compound & symmetry & method & result \\
\hline
Ba3Cu2Sn4 & C2/m & r²SCAN & C$_{11}$ 68.2 GPa; C$_{12}$ 24.5 GPa; C$_{13}$ 26.2 GPa; C$_{22}$ 89.7 GPa; C$_{23}$ 28.8 GPa; C$_{33}$ 74.0 GPa \\
γ-calcium sulphate & P6$_2$22, no. 180 & HSE & calculated band-gap energy 7.60 eV \\
tetragonal MgCd$_2$ZnTe$_4$ & I$\bar{4}$, no. 82 & GW (G0W0@r2SCAN) & calculated minimum direct energy gap 2.51 eV; spectral weight of the quasiparticle peak at the VBM 0.78; quasi-particle pole strength at the conduction band bottom 0.80; calculated E$_g$^SOC 2.25 eV; calculated lowest direct bandgap including spin-orbit interaction 2.25 eV \\
CaCu2Sb2 & I4/mmm & r²SCAN & σ$_{abs}$/V for a small spherical nanoparticle in water at λ = 400–700 nm 12 μm²/μm³; σ$_{abs}$/V for a small spherical nanoparticle in water at λ = 700–1350 nm 8.0 μm²/μm³ \\
Y2IrZn & Amm2 & r²SCAN & optical reflectivity R at 450 nm 51 %; optical reflectivity R at 550 nm 52 %; optical reflectivity R at 633 nm 53 %; optical reflectivity R at 650 nm 55 % \\
trigonal Li$_2$IrCuH$_6$ & P$\bar{3}$m1, no. 164 & r2SCAN shifted to the HSE06 gap & refractive index in the long-wavelength limit 2.02; electronic part of the relative permittivity (ε$_{el}$) 4.07; RI at 589 nm 2.09; double refraction at long wavelengths 0.239; birefringence (λ = 589 nm) 0.280; photon energy at which the direct absorption coefficient reaches 1 μm⁻¹ 2.95 eV \\
rhombohedral KAg$_2$VCl$_6$ & R3, no. 146 & r2SCAN+U+rVV10 & N$_v$ at 300 K 9.3e+20 cm⁻³; splitting between the top valence band and the next same-spin band 0.00 eV; E$_{VBM}$ − E$_{VBM}$(opposite spin) 0.05 eV \\
YPd2AgGa2 & P-3m1 & r²SCAN & formation energy from the elements -0.66 eV atom⁻¹ \\
orthorhombic YCo$_2$CP & Cmcm, no. 63 & HSE & largest sphere-integrated Co moment magnitude 1.41 Bohr magnetons \\
trigonal BaSn(SO$_4$)$_2$ & P$\bar{3}$, no. 147 & r²SCAN & CBM effective mass 2.10 m0 \\
rhombohedral Ca$_7$SeBr$_{12}$ & R$\bar{3}$, no. 148 & r2SCAN+rVV10 & energy spacing of the two uppermost valence bands 0.00 eV \\
tetragonal Rb$_2$MgCl$_4$ & I4/mmm, no. 139 & r2SCAN+rVV10 & CBM effective mass 0.42 m0 \\
triclinic Ba(NH$_3$)$_2$S$_2$ & P$\bar{1}$, no. 2 & r2SCAN+rVV10 shifted to the HSE06 gap & 589 nm refractive index along an indicatrix axis inclined at 28° to b 1.90; n(589 nm) at 29° from the a axis 1.91; principal refractive index at 589 nm (axis nearly normal to the ab plane) 2.06 \\
monoclinic CuZn$_2$Ta$_2$O$_8$ & C2/c, no. 15 & r2SCAN+U & unsigned quadrupole coupling constant (QCC) of Zn 19.3 MHz; frequency of the uppermost Zn NQR line 5.65 MHz; electric field gradient V$_{zz}$ at Ta 12.3 ×10²¹ V/m²; quadrupole asymmetry parameter for tantalum 0.55; unsigned quadrupole coupling constant (QCC) of Ta 947 MHz; frequency of the uppermost Ta NQR line 196 MHz \\
monoclinic Ni$_2$Co$_3$Te$_3$O$_{16}$ & Cm, no. 8 & r2SCAN+U & C$_{44}$ 45.8 GPa; C$_{55}$ 44.7 GPa; C$_{66}$ 86.4 GPa; C$_{15}$ 8.9 GPa; C$_{25}$ 3.2 GPa; C$_{35}$ 10.0 GPa \\
Y4CBrCl4 & C2/m & r2SCAN+rVV10 & average volume per atom 23.8 Å^3/atom \\